Computed values

crystal & symmetry & system & method & result \\
\hline
zirconium iridium antimonide (Zr$_{6}$IrSb$_{2}$) & P$\bar{6}$2m & -2.4% equibiaxial strain in (0001) & MS-PBEl & electronic DOS in a window of about ±0.2 eV centered on the Fermi energy 0.935 states/eV per atom \\
hafnium nitride (Hf$_{4}$N$_{3}$) & C2/m & - & PET-MAD-S 1.6 (machine-learned potential) & lowest zone-center optical phonon frequency (negative if imaginary) 110.9 1/cm \\
potassium aluminum oxide (KAlO$_{2}$) & Pbca & -0.8% equibiaxial strain in (001) & LDA & calculated energy gap 4.46 eV \\
TaSn2 & Fddd & - & PET-OMAD-S (machine-learned potential) & arithmetic mean of the Voigt and Reuss shear moduli 53.02 GPa; isotropic Young's modulus in the Voigt–Reuss–Hill (VRH) scheme 136.6 GPa; Poisson's ratio ν$_{H}$ in the Hill approximation 0.288; polycrystalline longitudinal elastic wave velocity v$_{l}$ 4.098 km s⁻¹; transverse acoustic velocity v$_{T}$ in polycrystalline form 2.235 km s⁻¹; Debye characteristic temperature from elastic data 265.6 K \\
Ga2Al4P3Sb3 & P-4m2 & -3.6% biaxial strain in the (001) plane, other dimensions held & HSE & electron effective mass m* 0.26 m₀ \\
intermetallic Ta$_{5}$Cr$_{2}$ & R$\bar{3}$m & -0.75% equibiaxial strain in (0001) & optPBE-vdW & electronic DOS in a window of about ±0.2 eV centered on the Fermi energy 1.152 states/eV per atom; strain-induced change in total energy 1.854 meV atom⁻¹; avg. in-plane stress (+ = tension) -2.162 GPa \\
lithium ytterbium sulfide (LiYbS$_{2}$) & R$\bar{3}$m & - & r²SCAN & electron effective mass m* 0.44 m₀ \\
P$_{2}$Se$_{5}$ & C2/m & - & rev-vdW-DF2 & mass per unit volume 4.704 g/cm³; mean distance to the closest neighbouring atom 2.395 Å; a 12.79 Å; b 3.571 Å; c 7.874 Å; lattice parameter β (conventional cell) 116.3 deg \\